With GGA-PBEsol, we obtain for Co solute at a Σ17 [001](410) symmetric tilt GB in fcc Cu (one solute atom per 0.79 nm²) (remark: the same calculation in r2SCAN missed its lab check) a min E_seg vs. substitutional solute in bulk Cu (E_seg < 0: segregation favored) of 0.19 eV.